{"compound": "Al5AsSb4", "space_group": "Imm2", "method": "GGA-PBEsol", "formation enthalpy [eV atom⁻¹]": -0.17}